First-principles data

Within PBEsol, trigonal Sc2LuS3 [P-3m1, no. 164] (remark: without LO-TO splitting) is found to have a top zone-centre optical mode of 320 cm-1.
hexagonal Al3Cu2Sr [P6/mmm, no. 191] was studied in r2SCAN, where its 300 K lattice-scattering resistivity in the basal plane equals 11.51 μΩ·cm, its c-axis ρ_e-ph at room temperature equals 7.899 μΩ·cm, its e-ph coupling constant equals 0.258 and its electron mean free path (EMFP) at room temperature equals 16.23 nm.